First-principles data

formula & symmetry & functional & volume [Å³ per atom] \\
\hline
Ba2CuAgC & P4/mmm & MACE-MPA-0 (machine-learned potential) & 27.0 \\